Simulation summary

r2SCAN gives FeIrAl2 (No. 123) a principal EFG component Vzz at the Fe site of -4.99 ×10²¹ V/m², a (Vxx − Vyy)/Vzz at the Fe site of 0.00, a principal EFG component Vzz at the Al site of -0.61 ×10²¹ V/m², a (Vxx − Vyy)/Vzz at the Al site of 0.00, an unsigned quadrupole coupling constant (QCC) of Al of 2.17 MHz and a highest-frequency Al NQR line of 0.651 MHz.